[PET-OMat-S (machine-learned potential)] Ge₃Si₃N₈ in #174, under uniaxial strain of +3% in the [0001] direction, other dimensions fixed: total energy per atom referenced to zero strain = 13.80 meV per atom, σ (uniaxial, tension positive) = 12.34 GPa
[MACE-MPA-0 (machine-learned potential)] α-Si₃N₄: B0 = 223 GPa; vs measured: bulk modulus = 248 GPa (α, polycrystal)